Calculated properties

Calculations on a Ga atom (bonded to 4 O at 1.82 to 1.91 Å) in non-crystalline InGaZnO₄ (defect-free, quenched sample 1) with LAK on r²SCAN geometries (remark: such values missed their lab check; a learned potential made the glass) yield a quadrupole interaction constant C_Q of the ⁷¹Ga nucleus of 18.7 MHz.

Calculations on a Ga atom (bonded to 5 O; to 6 O without the defect; 2.23 Å from the defect) at an O vacancy (charge +2; the missing O was bonded to 4 Ga; nearest metals Ga at 2.2 Å, Ga at 2.2 Å, Ga at 2.5 Å, Ga at 2.7 Å and Ga at 3.5 Å) in amorphous indium-gallium oxide (1:5 In:Ga) with DFT-r2SCAN (remark: such values missed their lab check; a learned potential made the glass) yield a quadrupole interaction constant C_Q of the ⁷¹Ga nucleus of 17.5 MHz and a quadrupolar asymmetry parameter ηQ of 0.47.

With DFT-r2SCAN, we obtain for a Ga atom (with a share of the trapped electrons; neighbours O at 1.90, 1.98 and 1.98 Å; nearest metal Ga at 2.58 Å; 1.62 Å from the defect) at an O vacancy (charge 0; the missing O was bonded to 2 Ga and 1 Zn; nearest metals Ga at 1.6 Å, Ga at 1.8 Å, Zn at 2.5 Å, Ga at 3.0 Å and Ga at 3.3 Å) in amorphous gallium-zinc oxide (5:1 Ga:Zn) (remark: such values missed their lab check; a learned potential made the glass) a quadrupole interaction constant C_Q of the ⁷¹Ga nucleus of 32.0 MHz and a quadrupolar asymmetry parameter ηQ of 0.39.

Calculations on a Ga atom (bonded to 4 O; 3.16 Å from the defect) at interstitial H (charge +1; as a hydroxyl; nearest metals In at 2.6 Å, Ga at 2.8 Å, In at 2.8 Å, Ga at 3.0 Å and Ga at 3.0 Å) in amorphous indium-gallium oxide (1:1 In:Ga) with DFT-r2SCAN (remark: such values missed their lab check; a learned potential made the glass) yield a quadrupole interaction constant C_Q of the ⁷¹Ga nucleus of 19.6 MHz and a quadrupolar asymmetry parameter ηQ of 0.64.

With HSE06 on r²SCAN geometries, we obtain for a Ga atom (bonded to 4 O at 1.81 to 1.89 Å) (the 3rd highest in coupling of 3 such) in amorphous indium-gallium oxide (1:2 In:Ga) (defect-free, quenched sample 2) (remark: such values missed their lab check; a learned potential made the glass) a quadrupole interaction constant C_Q of the ⁷¹Ga nucleus of -23.4 MHz.

With LAK on r²SCAN geometries, we obtain for a Ga atom (bonded to 4 O at 1.83 to 1.87 Å) (the highest in coupling of 3 such) in non-crystalline Ga₂O₃ (defect-free, quenched sample 4) (remark: such values missed their lab check; a learned potential made the glass) a quadrupole interaction constant C_Q of the ⁷¹Ga nucleus of 31.0 MHz.

With LAK on r²SCAN geometries, we obtain for a Ga atom (bonded to 5 O; 3.93 Å from the defect) at an O vacancy holding one H (charge +1; as H on metal; the missing O was bonded to 2 In, 1 Ga and 1 Zn; nearest metals Ga at 1.7 Å, In at 2.1 Å, In at 2.6 Å, Zn at 2.6 Å and Ga at 3.7 Å) in amorphous InGaZnO_x (In/Ga/Zn molar ratio 1/3/2) (remark: such values missed their lab check; a learned potential made the glass) a quadrupole interaction constant C_Q of the ⁷¹Ga nucleus of -14.1 MHz.

With r²SCAN with semicore states, we obtain for a Ga atom (bonded to 4 O at 1.81 to 1.87 Å) in amorphous InGaZnO_x (In/Ga/Zn molar ratio 1/1/2) (defect-free, quenched sample 4) (remark: such values missed their lab check; a learned potential made the glass) a quadrupole interaction constant C_Q of the ⁷¹Ga nucleus of -10.5 MHz.

Calculations on a Ga atom (neighbours O at 1.81, 1.84 and 1.85 Å; H at 1.58 Å; nearest metal In at 3.01 Å; 1.58 Å from the defect) at an O vacancy holding two H (charge +2; as one H on metal and a hydroxyl; the missing O was bonded to 1 In and 2 Ga; nearest metals Ga at 1.7 Å, Ga at 2.2 Å, In at 2.4 Å, In at 3.2 Å and Ga at 3.4 Å) in amorphous indium-gallium oxide (3:1 In:Ga) with DFT-r2SCAN (remark: such values missed their lab check; a learned potential made the glass; includes a lasting rearrangement of the glass) yield a quadrupole interaction constant C_Q of the ⁷¹Ga nucleus of -11.6 MHz and a quadrupolar asymmetry parameter ηQ of 0.81.

Calculations on a Ga atom (bonded to 4 O; 3.59 Å from the defect) at interstitial H (charge -1; as H on metal; nearest metals Ga at 1.5 Å, Ga at 2.7 Å, In at 2.8 Å, Ga at 3.0 Å and Ga at 3.0 Å) in amorphous In-Ga-Zn oxide (In:Ga:Zn = 1:2:1) with HSE06 on r²SCAN geometries (remark: such values missed their lab check; a learned potential made the glass; usually not the lowest form at this charge; includes a lasting rearrangement of the glass) yield a quadrupole interaction constant C_Q of the ⁷¹Ga nucleus of 19.8 MHz.

Calculations on a Ga atom (bonded to 4 O; to 5 O without the defect; 2.96 Å from the defect) at interstitial H (charge +1; as a hydroxyl; nearest metals Ga at 2.4 Å, Zn at 2.7 Å, Zn at 2.8 Å, Zn at 2.9 Å and Ga at 3.0 Å) in amorphous InGaZnO_x (In/Ga/Zn molar ratio 3/1/1) with HSE06 on r²SCAN geometries (remark: such values missed their lab check; a learned potential made the glass) yield a quadrupole interaction constant C_Q of the ⁷¹Ga nucleus of 25.9 MHz.

Calculations on a Ga atom (bonded to 5 O; 2.38 Å from the defect) at interstitial H (charge +1; as a hydroxyl; nearest metals Zn at 2.4 Å, Ga at 2.4 Å, Ga at 2.5 Å, Ga at 2.5 Å and Zn at 2.6 Å) in amorphous In-Ga-Zn oxide (In:Ga:Zn = 1:3:6) with HSE06 on r²SCAN geometries (remark: such values missed their lab check; a learned potential made the glass; includes a lasting rearrangement of the glass; the sign means little, as η is near 1) yield a quadrupole interaction constant C_Q of the ⁷¹Ga nucleus of -17.0 MHz.

Calculations on a Ga atom (bonded to 5 O; 3.31 Å from the defect) at interstitial H (charge -1; as H on metal; nearest metals In at 1.9 Å, In at 1.9 Å, Zn at 2.7 Å, In at 3.2 Å and In at 3.3 Å) in amorphous In-Ga-Zn oxide (In:Ga:Zn = 3:2:1) with LAK on r²SCAN geometries (remark: such values missed their lab check; a learned potential made the glass; usually not the lowest form at this charge) yield a quadrupole interaction constant C_Q of the ⁷¹Ga nucleus of 9.1 MHz.

Calculations on a Ga atom (neighbours O at 1.89, 1.94, 1.94 and 2.20 Å; H at 1.57 Å; nearest metal Ga at 2.86 Å; 1.57 Å from the defect) at an O vacancy holding two H (charge 0; as two H on metals; the missing O was bonded to 1 In and 2 Ga; nearest metals Ga at 2.1 Å, Ga at 2.4 Å, In at 2.5 Å, Ga at 2.9 Å and Ga at 3.3 Å) in amorphous InGaZnO_x (In/Ga/Zn molar ratio 1/4/1) with LAK on r²SCAN geometries (remark: such values missed their lab check; a learned potential made the glass) yield a quadrupole interaction constant C_Q of the ⁷¹Ga nucleus of 24.5 MHz and a quadrupolar asymmetry parameter ηQ of 0.29.

With LAK on r²SCAN geometries, we obtain for a Ga atom (bonded to 4 O at 1.80 to 1.87 Å) in amorphous Ga-Zn oxide (Ga:Zn = 2:1) (defect-free, quenched sample 2) (remark: such values missed their lab check; a learned potential made the glass) a quadrupole interaction constant C_Q of the ⁷¹Ga nucleus of -14.9 MHz.

With LAK on r²SCAN geometries, we obtain for a Ga atom (bonded to 4 O; 2.80 Å from the defect) at interstitial H (charge -1; as a hydroxyl; nearest metals Ga at 2.4 Å, Zn at 2.5 Å, Ga at 2.8 Å, Ga at 2.9 Å and In at 3.0 Å) in amorphous InGaZnO_x (In/Ga/Zn molar ratio 4/2/3) (remark: such values missed their lab check; a learned potential made the glass; it may ionize in a larger cell; metals trap two of the electrons, and in HSE06 such forms are almost never as stable as charge +1; includes a lasting rearrangement of the glass) a quadrupole interaction constant C_Q of the ⁷¹Ga nucleus of 12.9 MHz.

With LAK on r²SCAN geometries, we obtain for a Ga atom (bonded to 4 O; 2.89 Å from the defect) at interstitial H (charge +1; as a hydroxyl; nearest metals Zn at 2.4 Å, In at 2.6 Å, In at 2.7 Å, Zn at 2.8 Å and Ga at 2.9 Å) in amorphous InGaZnO_x (In/Ga/Zn molar ratio 2/2/1) (remark: such values missed their lab check; a learned potential made the glass) a quadrupole interaction constant C_Q of the ⁷¹Ga nucleus of 20.7 MHz.

Calculations on a Ga atom (bonded to 4 O at 1.83 to 1.88 Å) in amorphous In-Ga-Zn oxide (In:Ga:Zn = 1:1:4) (defect-free, quenched sample 1) with HSE06 on r²SCAN geometries (remark: such values missed their lab check; a learned potential made the glass) yield a quadrupole interaction constant C_Q of the ⁷¹Ga nucleus of 13.6 MHz.